Calculated properties

Q: What does hybrid DFT (HSE06) give for a Si dangling bond (backed by three Si, a centre of the Pb family) near the interface of interface between SiO2 and Si(001) in model 3 (0.9 Å into the Si from interface 1, total charge +1, reaction: Si-F → bare Si + F in a nearby bond) (remark: one path at one site in one model; not checked against measurements)?
A: The final-state energy relative to the neutral passivated site and a hole at the silicon valence-band edge is 1.57 eV.